formula	symmetry	theory	remark	enthalpy of formation [eV atom⁻¹]
InHfSeS	R3m	vdW-DF	doubtful: it includes the strain energy of another functional's geometry	-1.2
Zn2ZrAg	Amm2	DFT (LDA)	-	-0.2
Al4BSb5	R3m	rev-vdW-DF2	-	0.0
HfAgNiAl	P63mc	SOGGA	-	-0.4
GaInLi2Te4	I-4	r²SCAN+D3(BJ)	-	-0.7
AuGeTe4	C2/m	DFT-PBEsol	-	-0.1
Pt2Zr2GeSi	R3m	SevenNet-0 (machine-learned potential)	-	-1.0
AlGa2N3	Cmc21	revTPSS	doubtful: it includes the strain energy of another functional's geometry	-0.8
Ru3ZrSc2Si3	Amm2	PET-MAD-S 1.6 (machine-learned potential)	-	-1.0
Zn3MgS3Te	P3m1	DFT-r2SCAN	-	-0.9
Mo3Nb2Hf	Amm2	PET-MAD-S 1.6 (machine-learned potential)	-	0.0
Ba3SiS4O	R3m	MACE-MPA-0 (machine-learned potential)	-	-1.9
wurtzite-derived Mg2SbN3	-	AM05	-	-0.4
PbHgS2	P3m1	DFT (LDA)	-	-0.3
BeNaSb	P4/nmm	DFT-PBEsol	-	-0.2
RhNaTe2	R-3m	DFT-r2SCAN	-	-0.7